First-principles data

RbCuInF6 (space group Imma) by HSE => calculated minimum direct energy gap 4.54 eV
triclinic CuY2KBr8 (space group P-1, no. 2) by r²SCAN+rVV10 => V/N 32.8 A^3/atom
monoclinic Ti4CN (space group P21/c, no. 14) by r²SCAN => Bader volume averaged over Ti sites 12.3 Å3, Bader volume averaged over C sites 14.9 Å3, Bader volume averaged over N sites 12.1 Å3
rhombohedral Cu2PtIr (space group R-3m, no. 166) by r²SCAN => Drude plasma frequency 6.21 eV, root-mean-square Fermi velocity 4.57 ×10⁵ m/s, product of electrical resistivity ρ and carrier mean free path λ 7.38 ×10⁻¹⁶ Ω m², minimum unscreened plasma frequency 3.85 eV, maximum Drude plasma frequency 7.10 eV, product of resistivity and electron mean free path along the most favourable axis 6.23 ×10⁻¹⁶ Ω m²